Formula  Symmetry  Functional  Result
monoclinic Mg13Rh  C2/m, monoclinic  r2SCAN  imaginary part of the dielectric constant due to interband transitions at 3 eV 5.9; imaginary part of the dielectric constant due to interband transitions at 5 eV 1.4
tetragonal Y2MgZn7  P-4m2, tetragonal  r2SCAN  imaginary part of the dielectric constant due to interband transitions at 0.5 eV 66; imaginary part of the dielectric constant due to interband transitions at 0.75 eV 44; imaginary part of the dielectric constant due to interband transitions at 1 eV 24; imaginary part of the dielectric constant due to interband transitions at 1.25 eV 14; imaginary part of the dielectric constant due to interband transitions at 1.5 eV 9.8; imaginary part of the dielectric constant due to interband transitions at 2 eV 10
tetragonal SrRuSb2  P4/nmm, tetragonal  r2SCAN+rVV10  imaginary part of the dielectric constant due to interband transitions at 3 eV 6.4; imaginary part of the dielectric constant due to interband transitions at 5 eV 9.3
AgCuGe2Te4  Fmm2  r2SCAN+rVV10  imaginary part of the dielectric constant due to interband transitions at 3 eV 11; imaginary part of the dielectric constant due to interband transitions at 5 eV 9.6
tetragonal LaAuZn2In  I-4m2, tetragonal  r2SCAN  imaginary part of the dielectric constant due to interband transitions at 3 eV 9.9; imaginary part of the dielectric constant due to interband transitions at 5 eV 7.8
hexagonal ZrCuGa  P63/mmc, hexagonal  r2SCAN  imaginary part of the dielectric constant due to interband transitions at 3 eV 18; imaginary part of the dielectric constant due to interband transitions at 5 eV 11
tetragonal Ca2CoAuN  P4/mmm, tetragonal  r2SCAN  imaginary part of the dielectric constant due to interband transitions at 0.5 eV 31; imaginary part of the dielectric constant due to interband transitions at 0.75 eV 19; imaginary part of the dielectric constant due to interband transitions at 1 eV 19; imaginary part of the dielectric constant due to interband transitions at 1.25 eV 14; imaginary part of the dielectric constant due to interband transitions at 1.5 eV 11; imaginary part of the dielectric constant due to interband transitions at 2 eV 13
orthorhombic Rh2Pd2Pt  Cmcm, orthorhombic  r2SCAN  imaginary part of the dielectric constant due to interband transitions at 0.5 eV 268; imaginary part of the dielectric constant due to interband transitions at 0.75 eV 118; imaginary part of the dielectric constant due to interband transitions at 1 eV 59; imaginary part of the dielectric constant due to interband transitions at 1.25 eV 43; imaginary part of the dielectric constant due to interband transitions at 1.5 eV 35; imaginary part of the dielectric constant due to interband transitions at 2 eV 23
Ho3Pd4Ge4  Immm  r2SCAN  imaginary part of the dielectric constant due to interband transitions at 3 eV 16; imaginary part of the dielectric constant due to interband transitions at 5 eV 7.5
Y3CuGa3Ge2  P-62m  r2SCAN  imaginary part of the dielectric constant due to interband transitions at 0.5 eV 29; imaginary part of the dielectric constant due to interband transitions at 0.75 eV 21; imaginary part of the dielectric constant due to interband transitions at 1 eV 36; imaginary part of the dielectric constant due to interband transitions at 1.25 eV 39; imaginary part of the dielectric constant due to interband transitions at 1.5 eV 33; imaginary part of the dielectric constant due to interband transitions at 2 eV 21
monoclinic Pd4Cu5Au2  C2/m, monoclinic  r2SCAN  imaginary part of the dielectric constant due to interband transitions at 3 eV 10; imaginary part of the dielectric constant due to interband transitions at 5 eV 5.4
Ti2Ni3Pd3  Pmmm  r2SCAN  imaginary part of the dielectric constant due to interband transitions at 3 eV 24; imaginary part of the dielectric constant due to interband transitions at 5 eV 7.2
orthorhombic La2Pt5Al3  Ibam, orthorhombic  r2SCAN  imaginary part of the dielectric constant due to interband transitions at 0.5 eV 91; imaginary part of the dielectric constant due to interband transitions at 0.75 eV 59; imaginary part of the dielectric constant due to interband transitions at 1 eV 42; imaginary part of the dielectric constant due to interband transitions at 1.25 eV 29; imaginary part of the dielectric constant due to interband transitions at 1.5 eV 23; imaginary part of the dielectric constant due to interband transitions at 2 eV 14
orthorhombic Hf2Pd8P  Immm, orthorhombic  r2SCAN  imaginary part of the dielectric constant due to interband transitions at 3 eV 17; imaginary part of the dielectric constant due to interband transitions at 5 eV 11
ScNi8P2  C2/m  r2SCAN  imaginary part of the dielectric constant due to interband transitions at 0.5 eV 104; imaginary part of the dielectric constant due to interband transitions at 0.75 eV 62; imaginary part of the dielectric constant due to interband transitions at 1 eV 45; imaginary part of the dielectric constant due to interband transitions at 1.25 eV 34; imaginary part of the dielectric constant due to interband transitions at 1.5 eV 25; imaginary part of the dielectric constant due to interband transitions at 2 eV 19
hexagonal Rh6Sn4B  P63/mmc, hexagonal  r2SCAN  imaginary part of the dielectric constant due to interband transitions at 0.5 eV 18; imaginary part of the dielectric constant due to interband transitions at 0.75 eV 30; imaginary part of the dielectric constant due to interband transitions at 1 eV 31; imaginary part of the dielectric constant due to interband transitions at 1.25 eV 42; imaginary part of the dielectric constant due to interband transitions at 1.5 eV 37; imaginary part of the dielectric constant due to interband transitions at 2 eV 26